Simulation summary

an O vacancy near the interface of monoclinic HfO2(001) on amorphous SiO2 (1.9 Å into the amorphous SiO2 from interface 2, at a site bonded to 2 Si) was studied in r2SCAN meta-GGA (remark: one site in one model; a metastable level in HSE06; a nearby site is lower; a lower state of another sort isn't counted; the same calculation in HSE06 missed its lab check), where its transition level above valence band of monoclinic HfO2 (+2/+1) equals 3.00 eV.